First-principles data

Crystal & Symmetry & Method & Result \\
\hline
TiNb3Cu2Al6 & R3m & HSE06 & computed energy gap 0.00 eV \\
Rh4Sn7Pb & P-43m & MACE-MPA-0 (machine-learned potential) & transverse sound velocity v_t of the polycrystalline aggregate 1.650 km/s; elastic-constant Debye temperature T_D 197.0 K \\